DFT (r2SCAN) predicts that the (01-12) surface of trigonal AuPt2 [#164] has a work function of 5.37 eV.
DFT (r2SCAN) predicts that the (30-2) surface of monoclinic Nb3Ho2Si4 [#14] has a work function of 3.76 eV.
DFT (r2SCAN) predicts that the (201) surface of tetragonal NbTa2B2 [#127] has a work function of 4.34 eV.
DFT (r2SCAN) predicts that the (211) surface of cubic PdNb3 [#223] has a work function of 3.95 eV.
DFT (r2SCAN) gives the (0001) surface of Sm2Rh3Zn [R-3m] a work function of 2.88 eV.
DFT (r2SCAN) predicts that the (110) surface of cubic InSm3C [#221] has a work function of 2.25 eV.
DFT (r2SCAN) gives the (114) surface of Gd3Pt4Zn4 [Immm] a work function of 3.69 eV.
DFT (r2SCAN) predicts that the (101) surface of Ag5In2 [Cccm] has a work function of 4.37 eV.
DFT (r2SCAN) predicts that the (001) surface of RbBaMn4As4 [P4/mmm] has a work function of 1.97 eV.
DFT (r2SCAN) predicts that the (11-22) surface of hexagonal Pb3Sc2Na3 [#193] has a work function of 3.33 eV.
DFT (r2SCAN) predicts that the (11-3) surface of Ru2Ir3 [C2/c] has a work function of 5.26 eV.
DFT (r2SCAN) gives the (107) surface of tetragonal La2BaO2 [#139] a work function of 2.41 eV.
r²SCAN+rVV10 gives the (100) surface of orthorhombic OsSc3C4 [#71] a work function of 3.71 eV.
DFT (r2SCAN) gives the (110) surface of Rh3Pt [I4/mmm] a work function of 4.85 eV.
DFT (r2SCAN) gives the (010) surface of orthorhombic BeZr3O [#63] a work function of 3.57 eV.
DFT (r2SCAN) predicts that the (131) surface of NbMo [Cmmm] has a work function of 3.87 eV.